{"compound": "In2 O5 Sr3 Te1", "space_group": "#123", "method": "r²SCAN", "ΔE_f [eV/atom]": -2.30}
{"compound": "palladium copper silicide PdCu₂Si", "space_group": "#119", "method": "RPA@r2SCAN", "ΔE_f [eV/atom]": -0.22}
{"compound": "Ti2CoAl3", "space_group": "P63/mmc", "method": "GGA-PBEsol", "ΔE_f [eV/atom]": -0.43}
{"compound": "CrTl intermetallic", "space_group": "#227", "method": "mBEEF", "ΔE_f [eV/atom]": 0.41}
{"compound": "barium gallium oxide Ba₃Ga₂O₆", "space_group": "#139", "method": "GGA-PBEsol", "ΔE_f [eV/atom]": -2.43}
{"compound": "O3 P2", "space_group": "#160", "method": "MACE-MPA-0 (machine-learned potential)", "remark": "doubtful: it includes the strain energy of another functional's geometry", "ΔE_f [eV/atom]": -1.68, "measured": "P4O6 (P21/m): formation enthalpy -1640.1 kJ/mol (derived using P4O10 formation enthalpy of -2983.1 kJ/mol)"}
{"compound": "TaNbCr₂Co₂ intermetallic", "space_group": "#44", "method": "GGA-PBEsol", "ΔE_f [eV/atom]": -0.15}
{"compound": "Ca1 O8 P2 Si1", "space_group": "#15", "method": "r²SCAN", "remark": "doubtful: it includes the strain energy of another functional's geometry", "ΔE_f [eV/atom]": -2.84}
{"compound": "Co₇CuNi₂ intermetallic", "space_group": "#156", "method": "r²SCAN", "ΔE_f [eV/atom]": 0.01}
{"compound": "PbHg3Te4", "space_group": "I-42m", "method": "HSE", "ΔE_f [eV/atom]": -0.24}
{"compound": "magnesium strontium palladium oxide MgSr₂PdO₅", "space_group": "#71", "method": "r²SCAN", "ΔE_f [eV/atom]": -1.84}
{"compound": "Zr₃V₃Ir₂ intermetallic", "space_group": "#25", "method": "LDA", "remark": "doubtful: it includes the strain energy of another functional's geometry", "ΔE_f [eV/atom]": -0.31}